PBE predicts that monoclinic BaBiO3 (space group C2/m) (+1.5% biaxial strain in the (001) plane, other dimensions held) (remark: doubtful: the gap is so narrow that the bands may be crossed or inverted) has a calculated minimum vertical band gap of 0.936 eV.
rev-vdW-DF2 gives ZrPtS4 (space group P2/m) (-2% biaxial strain in the (100) plane) an electron band mass of 0.40 m_0.